DFT results

Compound; Space group; experiment; Functional; Remark; Energy of formation [eV/atom]
LiOsF6; R-3; -; r²SCAN; -; -2.33
Ti3Pt12Cu; P4/mmm; -; DFT-LDA; doubtful: it includes the strain energy of another functional's geometry; -0.72
TiTaO4; P2/c; -; GGA-PBEsol; -; -2.95
Ca2ZnO3; P-3m1; -; SevenNet-l3i5 (machine-learned potential); -; -2.37
V5Al2C3; R-3m; -; PET-OMat-S (machine-learned potential); -; -0.55
Mg3IrAu2; P4/mmm; -; r²SCAN; -; -0.55
dinickel boride; I4/mcm; formation enthalpy -63.8 kJ/mol (tetragonal, 298 K); RPA@r2SCAN; -; -0.21
Mg4Pt3Hg; P4/mmm; -; r2SCAN-L; doubtful: it includes the strain energy of another functional's geometry; -0.66
Sn2Cd3Se2Te3; C2/m; -; DFT-LDA; doubtful: it includes the strain energy of another functional's geometry; -0.32
MoCo3NiSi7; Pmm2; -; r²SCAN; -; -0.34
CN2OS2; P212121; -; rev-vdW-DF2; -; 0.09
CdIn2SiO6; R3; -; MACE-MPA-0 (machine-learned potential); -; -1.84
Hf2Ti2IrCu; P4/mmm; -; AM05; doubtful: it includes the strain energy of another functional's geometry; -0.39
In2Al4N5As; P3m1; -; PET-OMat-S (machine-learned potential); -; -0.63
TiTaIrNi5; Pmm2; -; OFR2; doubtful: it includes the strain energy of another functional's geometry; -0.47
Bi7SbS12; Pm; -; PBEsol+D3; doubtful: it includes the strain energy of another functional's geometry; -0.57